Crystal & Symmetry & Functional & Remark & ΔEf [eV per atom] & experimental value \\
\hline
orthorhombic ordered Hf0.25Zr0.75AuAl & Imm2 & r²SCAN & - & -0.7 & - \\
orthorhombic RuPdZnGa intermetallic & Pmmm & r²SCAN & - & -0.4 & - \\
In3Al4Sb7 & R3m & r2SCAN+D3(BJ)-ATM & - & -0.2 & - \\
rhombohedral ordered AlAs0.8Sb0.2 & R3m & WC & - & -0.4 & - \\
Rb2HfIBr5 & I4mm & r2SCAN+D3(BJ) & - & -2.0 & - \\
orthorhombic ordered AlP0.2As0.4Sb0.4 & Imm2 & HSE06 & - & -0.5 & - \\
rhombohedral ZnSiSe3 & R-3 & r²SCAN & - & -0.4 & - \\
rhombohedral platinum tin sulfide Pt3Sn2S2 & R-3m & PBEsol & - & -0.4 & - \\
tetragonal ordered Sn0.5Ge0.5N & I-42d & PET-MAD-S 1.6 (machine-learned potential) & - & 0.3 & - \\
trigonal CaIn2Ga2 intermetallic & P-3m1 & SCAN & - & -0.3 & - \\
tetragonal Ni3Al intermetallic & I4/mmm & OFR2 & - & -0.4 & Ni3Al (L1_2, Pm-3m): formation enthalpy = -0.397 eV/atom \\
rhombohedral ordered Ga0.5Al0.5P0.5Sb0.5 & R3m & HSE06 & doubtful: it includes the strain energy of another functional's geometry & -0.4 & - \\
tetragonal calcium zinc tin nitride Ca2ZnSnN & P4/mmm & r²SCAN & - & -0.6 & - \\
Sr2AlTaO6 & P4/mmm & LDA & doubtful: it includes the strain energy of another functional's geometry & -3.7 & - \\
rhombohedral silver calcium phosphide Ag4CaP2 & R-3m & HSE06 & - & -0.3 & - \\
V3S2Se3Te & Cm & rVV10 & - & -0.7 & - \\
Rh2CuAl & P4/mmm & RPA@r2SCAN & - & -0.5 & - \\
tetragonal vanadium silicide V2Si & I4/mcm & RPA@r2SCAN & - & -0.4 & - \\
Sn2NbTe2 & I4/mmm & optB88-vdW & - & 0.1 & - \\
In3Al2Ga2SbAs6 & Cm & HSE06 & - & -0.4 & - \\
rhombohedral Mg3TiRh4 intermetallic & R-3m & PBEsol & - & -0.6 & - \\
Sc2RhZn & Fm-3m & r²SCAN & - & -0.7 & - \\
AgIn3Sb2Te2 & P-4m2 & PET-OMAD-S+D3(BJ) (machine-learned potential) & - & 0.0 & - \\
rhombohedral palladium tin fluoride PdSnF6 & R-3m & r²SCAN & - & -1.8 & - \\